Simulation summary

tetragonal ordered MgGe0.5Si0.5As2 in I-4 by AFQMC → E_coh per atom 3.334 eV/atom
β-Cu2HgI4 in I-42m, uniaxial strain ∥ [001]: -3% by DFT-LDA → lowest zone-centre optic mode frequency (negative when imaginary) 39.62 cm^-1
BiSbV2O8 in P2 by HSE06 hybrid DFT → calculated electronic band gap 3.7 eV
tetragonal YScSbAsO8 in I-4m2 by DFT-LDA → relative permittivity ε_r (electronic contribution, averaged over directions) 4.086, direction-averaged n(0) 2.022, birefringence Δn (n_e − n_o) 0.131
BeCdZn2O4 in R3m by r²SCAN+D3(BJ)-ATM (remark: doubtful) → relative permittivity ε_r (electronic contribution, averaged over directions) 4.649, direction-averaged n(0) 2.156
monoclinic In4As2NP in Cm, pressurized to 2 GPa by r2SCAN meta-GGA → V/N 23 Å³ per atom
tetragonal ordered SrS0.5Te0.5 in P4/mmm by PET-OMAD-S+D3(BJ) (machine-learned potential) → V/N 30 Å³ per atom
KCN in Pmmn by HSE06 hybrid DFT → calculated E_g^dir 7.190 eV
IrRhPt10 in I4/mmm, at 4.5 GPa by r²SCAN+SOC → V/N 15 Å³ per atom
hexagonal MnAu5 in P-62m by HSE06 hybrid DFT (remark: without LO-TO splitting) → highest phonon wavenumber at q = 0 (without LO–TO splitting) 162 cm^-1
AgAuAl2O4 in P-6m2 by SCAN → E_f -2.2 eV/atom
tetragonal Ni2CuZn4 in I4/mmm by r²SCAN+rVV10 → E_f -0.1 eV/atom